Calculated properties

LAK on r²SCAN geometries gives an O atom (bonded to 1 In and 2 Ga; 3.85 Å from the defect) at an O vacancy (charge 0; the missing O was bonded to 2 Ga and 2 Zn; nearest metals Ga at 1.5 Å, Ga at 1.6 Å, Zn at 2.5 Å, Zn at 3.3 Å and Zn at 3.6 Å) in amorphous InGaZnO4 of low density (5.24 g/cm³) (remark: such values missed their lab check; a learned potential made the glass) a quadrupole coupling C_Q of ¹⁷O of 4.55 MHz.